| Formula | Method | Remark | Result |
|---|---|---|---|
| cubic Ag₃PO₄(110) covered by orthorhombic Ag₂SeO₄(011) | r²SCAN+rVV10 | - | W_sep 0.862 J/m2; minimum atom–atom distance between film and substrate 2.17 Å; interface dipole 0.574 eV |
| cubic NbO(100) covered by cubic NiAl(110) | r²SCAN+rVV10 | - | W_sep 3.36 J/m2; minimum atom–atom distance between film and substrate 2.44 Å; Φ(NiAl) − Φ(NbO) 1.49 eV |
| rhombohedral InGaZnO₄(11-20) covered by tetragonal WB(001) | r²SCAN+rVV10 | this method failed a lab check: work of separation | W_sep 1.96 J/m2 |
| F-43m GaN(111)A on Pmn21 Cu2HgSiSe4(110) | r²SCAN+rVV10 | - | W_sep 1.22 J/m2; minimum atom–atom distance between film and substrate 1.69 Å; interface dipole 1.08 eV |
| cubic TaN(100) covered by cubic Na(100) | r²SCAN+rVV10 | - | W_sep 0.667 J/m2; minimum atom–atom distance between film and substrate 2.42 Å; Φ(Na) − Φ(TaN) -0.446 eV |
| Rh(111) on Sr-ended SrHfO3(101) (orthorhombic perovskite structure) | r²SCAN+rVV10 | this method failed a lab check: a work of adhesion's change between two substrates | W_sep 1.14 J/m2; W_ad (capped at 2γ_metal) 1.14 J/m2; θ_c 125 degrees |
| P-4m2 InGaP2(100) [zincblende (110)] on I-42d ZnGeP2(101) | r²SCAN+rVV10 | - | W_sep 1.06 J/m2; minimum atom–atom distance between film and substrate 2.23 Å; interface dipole -0.0702 eV |
| P4/nmm BaHI(001) on P63/mmc WSe2(0001) | r²SCAN+rVV10 | - | W_sep 0.210 J/m2; minimum atom–atom distance between film and substrate 3.67 Å; interface dipole -0.00182 eV |
| R-3c FeBO3(0001) on Fm-3m Na2Te(111) | r²SCAN+rVV10 | - | W_sep 0.540 J/m2; minimum atom–atom distance between film and substrate 2.30 Å; interface dipole 1.97 eV |
| orthorhombic BiInO₃(100) covered by orthorhombic SrSnO₃(001) | r²SCAN+rVV10 | - | W_sep 2.57 J/m2; minimum atom–atom distance between film and substrate 2.05 Å; interface dipole -0.343 eV |
| tetragonal CdAs₂(100) covered by cubic Pd(111), lattice match 2 | r²SCAN+rVV10 | this method failed a lab check: work of separation | W_sep 2.04 J/m2 |
| cubic TiPtSn(100) covered by tetragonal CaHBr(001) | r²SCAN+rVV10 | - | W_sep 0.356 J/m2; minimum atom–atom distance between film and substrate 2.80 Å; interface dipole -0.585 eV |
| Pnma LaGaO3(100) on P-43m Cu3VSe4(110) | r²SCAN+rVV10 | - | W_sep 0.936 J/m2; minimum atom–atom distance between film and substrate 1.92 Å; interface dipole 0.0722 eV |
| cubic BaSnO₃(100) covered by tetragonal GeO₂(100) | r²SCAN+rVV10 | - | W_sep 1.15 J/m2; minimum atom–atom distance between film and substrate 1.91 Å; interface dipole 2.46 eV |
| I4/mmm MoSi2(110) on R-3m Ba2NF(0001) | r²SCAN+rVV10 | this method failed a lab check: work of separation | W_sep 1.07 J/m2 |
| orthorhombic Ru₅Si₃(010) covered by cubic Na(100) | r²SCAN+rVV10 | - | W_sep 1.53 J/m2; minimum atom–atom distance between film and substrate 2.87 Å; Φ(Na) − Φ(Ru₅Si₃) -2.06 eV |
| orthorhombic TiP₂S₆(100) covered by cubic Au(111) | r²SCAN+rVV10 | this method failed a lab check: work of separation | W_sep 0.356 J/m2 |
| tetragonal RuO₂(100) covered by tetragonal Ti₄O₅(001) | r²SCAN+rVV10 | - | W_sep 3.92 J/m2; minimum atom–atom distance between film and substrate 1.70 Å; Φ(Ti₄O₅) − Φ(RuO₂) -3.73 eV |
| hexagonal NbSe₂(0001) covered by cubic YIr₂(111) | r²SCAN+rVV10 | - | W_sep 2.40 J/m2; minimum atom–atom distance between film and substrate 2.32 Å; Φ(YIr₂) − Φ(NbSe₂) -2.26 eV |
| P4/nmm NdOCl(001) on P63/mmc MoSe2(0001) | r²SCAN+rVV10 | - | W_sep 0.254 J/m2; minimum atom–atom distance between film and substrate 3.57 Å; interface dipole -0.0210 eV |
| cubic ScS(100) covered by cubic LuS(100) | r²SCAN+rVV10 | - | W_sep 1.60 J/m2; minimum atom–atom distance between film and substrate 2.64 Å; Φ(LuS) − Φ(ScS) -0.280 eV |
| cubic Cu(100) covered by cubic Fe(100), lattice match 2 | r²SCAN+rVV10 | - | W_sep 3.03 J/m2; minimum atom–atom distance between film and substrate 2.37 Å; Φ(Fe) − Φ(Cu) -0.757 eV |
| hexagonal InGaO₃(0001) covered by cubic BAs(111)B | r²SCAN+rVV10 | - | W_sep 2.30 J/m2; minimum atom–atom distance between film and substrate 1.34 Å; interface dipole 1.00 eV |
| tetragonal FeF₂(101) covered by hexagonal MoS₂(0001) | r²SCAN+rVV10 | - | W_sep 0.354 J/m2; minimum atom–atom distance between film and substrate 2.86 Å; interface dipole 0.176 eV |